{"formula": "Y4SnBiS2", "sg": "P2/m, no. 10", "xc": "WC", "average DOS within approximately ±0.2 eV of the Fermi level [states/eV per atom]": 0.380}